Calculated properties

Q: What does optB88-vdW//rev-vdW-DF2 give for the reaction CH3C(C)C(CH)CH2* → CH3C(C)C(C)CH2* + H* on Ru(10-15) (remark: the same calculation in rev-vdW-DF2 missed its lab check)?
A: The reaction barrier measured from the adsorbed reactant is 0.01 eV.

Task: estimate the optB88-vdW//rev-vdW-DF2 result for the reaction MoH2Cp2* → MoH2(Cp)* + (Cp)* on Mo(110) precovered with 1.7 (Cp) per nm² (slab cell with a surface area of 1.75 nm²) (remark: the same calculation in rev-vdW-DF2 missed its lab check on clean surfaces' barriers; the barrier may be far too high, as the path may not begin at the reactant's lowest pose).
Answer: reaction barrier measured from the adsorbed reactant 0.95 eV and apparent activation barrier, referenced to the gas-phase reactant -3.05 eV